formula	symmetry	case	theory	remark	result
CaTi2O4-type MgAl2O4	-	substitutional nickel on the magnesium site, 1-in-6 replacement	PBE0	-	calculated largest spacing between adjacent energy levels near the Fermi level 5.624 eV; calculated E_gap (HOMO-LUMO) 5.624 eV; net magnetic moment of the simulation cell (spin only) 2 μ_B; largest local spin magnetic moment μ_spin 1.714 μ_B
Y3Co2Al9	C2/m, No. 12	neutral antisite aluminum on the yttrium sublattice (12-fold site), 28 atoms per supercell	r2SCAN	-	average nearest-neighbor outward relaxation at the defect site -0.069 Å; maximum atomic displacement in the host lattice 0.158 Å
MgCdZnSe3	P63mc, No. 186	(10-10) surface plane, 10.8 Å thick layer	HSE06	-	surface formation energy 0.32 J/m2
Cu5In	P-62m, No. 189	(10-10) surface plane, 4.0 Å thick layer	SG4	-	work function Φ 4.24 eV
NiBi2	Pa-3, No. 205	(110) surface plane, 4.6 Å thick layer	r2SCAN	-	work function Φ 4.17 eV
hexagonal Sb2Te	-	substitutional iron on the antimony site (site 2 of 3), 1-in-24 replacement	r²SCAN+rVV10	-	net magnetic moment of the simulation cell (spin only) 4.02 μ_B; largest local spin magnetic moment μ_spin 3.409 μ_B
Mn5ZnGa4	P4/mmm	(110) surface, 7.6 Å film	HSE06	-	work function Φ 4.15 eV
BaAl2Ge2	I4/mmm, No. 139	substitutional silicon on the germanium site, 1-in-10 replacement	optB88-vdW	doubtful: it includes the strain energy of another functional's geometry	substitution energy 0.30 eV